LAK on r2SCAN geometries run on a-InGaZnO4 at a low density of 4.75 g/cm³, In atom (neighbours O at 2.12, 2.13, 2.18 and 2.32 Å; nearest metal Ga at 2.97 Å; 1.69 Å from the defect) with the most spin in its sphere at an O vacancy holding one H (charge 0; as H on metal; the missing O was bonded to 1 In, 1 Ga and 1 Zn; nearest metals In at 1.7 Å, Zn at 2.2 Å, Zn at 3.2 Å, In at 3.4 Å and Ga at 3.4 Å) (remark: not checked against measurements; a learned potential made the glass; the isotropic part lacks core polarization; this form is never the stable one in HSE06) finished: isotropic hyperfine parameter a for In-115 = 5640 MHz, principal value of A(¹¹⁵In) with the smallest magnitude = 5537 MHz, intermediate-magnitude principal value of the ¹¹⁵In hyperfine tensor = 5543 MHz, ¹¹⁵In HFCC (largest-magnitude principal component) = 5839 MHz